Calculated properties

According to HSE06, a Zn–La defect pair (Zn_Al–La_Al) in corundum (Al2O3) (remark: La_Al–Zn_Al(+3) may not be converged; the host may rearrange around La_Al–Zn_Al(+3)) has a complex binding energy (> 0 is attractive) for (La_Al–Zn_Al)⁺³ from La_Al⁺² + Zn_Al⁺¹ of 0.17 eV.
According to HSE06, a vacancy–Al defect pair (V_Zn–Al_Zn) in sphalerite ZnSe (remark: the host may rearrange around Al_Zn–v_Zn(+1)) has a complex binding energy (> 0 is attractive) for (Al_Zn–V_Zn)⁺¹ from Al_Zn⁺¹ + V_Zn⁰ of 0.28 eV.
According to r2SCAN, a vacancy–Sr defect pair (V_La–Sr_La) in hexagonal La2O3 (remark: the host may rearrange around Sr_La–v_La(-2); the host may rearrange around v_La(-1)) has a complex binding energy (> 0 is attractive) for (Sr_La–V_La)⁻² from Sr_La⁻¹ + V_La⁻¹ of 0.17 eV.
At the HSE06 level, a vacancy of B next to a vacancy of N in h-BN in P63/mmc (remark: v_B can rearrange into a lower defect) shows a complex binding energy (> 0 is attractive) for EF = Ev + Eg/2 of 5.41 eV and a complex binding energy (> 0 is attractive) for neutral defects of 6.43 eV.
According to HSE06, a H–As defect pair (H_i–As_Te) in zinc blende CdTe in F-43m, no. 216 has a complex binding energy (> 0 is attractive) for EF = Ev + Eg/2 of 1.15 eV, a complex binding energy (> 0 is attractive) for n-type limit, EF = Ec of 0.80 eV and a complex binding energy (> 0 is attractive) for neutral defects of 2.50 eV.
At the r2SCAN level, S on O's site next to a vacancy of Hf in monoclinic HfO2 in P21/c (remark: S_O–v_Hf can rearrange into a lower defect; the host may rearrange around v_Hf(-2)) shows a complex binding energy (> 0 is attractive) for (S_O–V_Hf)⁻² from S_O⁰ + V_Hf⁻² of 4.75 eV.
At the HSE06 level, a Ge–C defect pair (Ge_Zr–C_O) in monoclinic ZrO2 in P2_1/c, no. 14 shows a complex binding energy (> 0 is attractive) for EF = Ev + Eg/2 of 2.59 eV and a complex binding energy (> 0 is attractive) for neutral defects of 2.01 eV.
According to HSE06, a vacancy of N next to a vacancy of Si in β-Si3N4 in P63/m (remark: v_Si can rearrange into a lower defect) has a complex binding energy (> 0 is attractive) for (V_N–V_Si)⁺² from V_N⁺² + V_Si⁰ of 3.87 eV, a complex binding energy (> 0 is attractive) for (V_N–V_Si)⁺¹ from V_N⁺¹ + V_Si⁰ of 3.54 eV, a complex binding energy (> 0 is attractive) for (V_N–V_Si)⁰ from V_N⁺¹ + V_Si⁻¹ of 3.76 eV, a complex binding energy (> 0 is attractive) for (V_N–V_Si)⁻¹ from V_N⁺¹ + V_Si⁻² of 4.14 eV and a complex binding energy (> 0 is attractive) for (V_N–V_Si)⁻³ from V_N⁻¹ + V_Si⁻² of 5.18 eV.
According to r2SCAN, a H–N defect pair (H_i–N_C) in 4H-SiC has a complex binding energy (> 0 is attractive) for (N_C–H_i)⁺² from N_C⁺¹ + H_i⁺¹ of -0.43 eV and a complex binding energy (> 0 is attractive) for (N_C–H_i)⁰ from N_C⁺¹ + H_i⁻¹ of 0.74 eV.
According to HSE06, Cl on Se's site next to O on Se's site in 2H-WSe2 in P63/mmc has a complex binding energy (> 0 is attractive) for (Cl_Se–O_Se)⁺¹ from Cl_Se⁺¹ + O_Se⁰ of 0.11 eV and a complex binding energy (> 0 is attractive) for (Cl_Se–O_Se)⁰ from Cl_Se⁰ + O_Se⁰ of 0.21 eV.
According to HSE06, a Zn–Li defect pair (Zn_Ga–Li_Ga) in beta-Ga2O3 (remark: the host may rearrange around Li_Ga–Zn_Ga(+1)) has a complex binding energy (> 0 is attractive) for (Li_Ga–Zn_Ga)⁺¹ from Li_Ga⁺¹ + Zn_Ga⁰ of 1.07 eV.
According to HSE06, a vacancy–vacancy defect pair (V_O–V_Hf) in zircon-type HfSiO4 (remark: v_Hf–v_O(-4) may not be converged; v_Hf(-4) may not be converged; some electrons of v_O(-3) may be the host's own) has a complex binding energy (> 0 is attractive) for n-type limit, EF = Ec of -1.46 eV.
At the r2SCAN level, a vacancy–B defect pair (V_N–B_Al) in wurtzite AlN (remark: B_Al–v_N can rearrange into a lower defect) shows a complex binding energy (> 0 is attractive) for (B_Al–V_N)⁺³ from B_Al⁰ + V_N⁺³ of 2.13 eV, a complex binding energy (> 0 is attractive) for (B_Al–V_N)⁺² from B_Al⁰ + V_N⁺² of 1.61 eV, a complex binding energy (> 0 is attractive) for (B_Al–V_N)⁺¹ from B_Al⁰ + V_N⁺¹ of 1.13 eV, a complex binding energy (> 0 is attractive) for (B_Al–V_N)⁰ from B_Al⁰ + V_N⁰ of 0.77 eV and a complex binding energy (> 0 is attractive) for (B_Al–V_N)⁻¹ from B_Al⁰ + V_N⁻¹ of 0.86 eV.
At the HSE06 level, a Sn–Si defect pair (Sn_In–Si_In) in CuAu-I ordered InGaAs2 (ordered alloy phase) shows a complex binding energy (> 0 is attractive) for (Si_In–Sn_In)⁺² from Si_In⁺¹ + Sn_In⁺¹ of -0.26 eV.
According to r2SCAN, a Si–O defect pair (Si_As–O_As) in ZB GaAs has a complex binding energy (> 0 is attractive) for (O_As–Si_As)⁰ from O_As⁺¹ + Si_As⁻¹ of 0.39 eV.
According to r2SCAN, a N–Bi defect pair (N_Ge–Bi_Ge) in diamond-cubic Ge in Fd-3m, no. 227 has a complex binding energy (> 0 is attractive) for (Bi_Ge–N_Ge)⁰ from Bi_Ge⁺¹ + N_Ge⁻¹ of 1.37 eV.